formula, symmetry, system, theory, electronic DOS in a window of about ±0.4 eV centered on the Fermi energy [states/eV per atom]
Mo2Ru3Co3, P-6m2, "Nb substituting for Mo (site 2 of 2), 1 in 6", r²SCAN, 0.898